DFT results

Task: estimate the r2SCAN ΔSCF on r2SCAN+rVV10 geometries result for an O atom (bonded to C and Si) of intact adsorbed Si(OEt)4 on clean c-TaN(100) with a distorted structure (adsorption density 0.65 nm⁻²) (remark: its lab check passed, but had no case like this; the thin slab distorts; the surface is metastable, as it has a lower form; the slab is probably too thin, so it may be 0.4 eV off; the hole is probably overscreened in this small cell).
Answer: O 1s core-level binding energy relative to EF (calibrated against one experimental peak) 533.51 eV